{"formula": "tetragonal CuMnS4Zn2", "sg": "I-42m", "xc": "r²SCAN", "bulk modulus K [GPa]": 75}
{"formula": "ZnBeTe2", "sg": "Pmn21", "xc": "r²SCAN+rVV10", "mean Bader charge on zinc atoms [e]": 0.58, "mean Bader charge on beryllium atoms [e]": 1.55, "mean Bader charge on tellurium atoms [e]": -1.06}
{"formula": "VNi4Cu3", "sg": "I4/mmm", "xc": "r²SCAN", "minimum Ni–Cu interatomic distance [Å]": 2.45, "minimum V–Ni interatomic distance [Å]": 2.45}
{"formula": "hexagonal Cl3La3O6Te", "sg": "P6_3/m", "xc": "r²SCAN", "EFG V_zz (Cl) [×10²¹ V/m²]": -3.22, "EFG asymmetry (Cl)": 0.47, "magnitude of the Cl quadrupole coupling constant [MHz]": 6.36, "highest NQR transition frequency for Cl [MHz]": 3.29, "EFG V_zz (O) [×10²¹ V/m²]": 10.3, "EFG asymmetry (O)": 0.26}
{"formula": "monoclinic In4LiMnS8", "sg": "Cm", "xc": "r²SCAN", "mean Bader charge on lithium atoms [e]": 0.89, "mean Bader charge on manganese atoms [e]": 1.37, "mean Bader charge on indium atoms [e]": 1.44, "mean Bader charge on sulfur atoms [e]": -1.00}
{"formula": "antiperovskite Mn3NiN", "sg": "Pm-3m", "xc": "r²SCAN", "C11 [GPa]": 288, "C12 [GPa]": 61.9, "C44 [GPa]": 70.4}
{"formula": "monoclinic CoPt3Rh2", "sg": "P2_1/m", "xc": "r²SCAN", "atomic volume [Å3/atom]": 14.3}
{"formula": "hexagonal CoY8", "sg": "P-62m", "xc": "r²SCAN", "mean Bader atomic volume of yttrium [Å^3]": 29.8, "mean Bader atomic volume of cobalt [Å^3]": 32.7}